Calculated properties

RhF on the Al/Rh-terminated (110) surface of RhAl
functional: rev-vdW-DF2
shortest interfacial Rh–Al bond, adsorbate Rh to surface Al: 2.34 Å
shortest Rh(adsorbate)–Rh(surface) bond length: 2.70 Å
intra-adsorbate Rh–F bond length: 1.89 Å